Simulation summary

With SevenNet-l3i5+D3(BJ) (machine-learned potential), we obtain for ZrHf$_{4}$Se$_{10}$ (P$\bar{3}$m1) (-2.4% biaxial strain in the (0001) plane) an energy relative to the unstrained cell of 10.76 meV/atom and a mean in-plane stress, positive in tension of -3.005 GPa.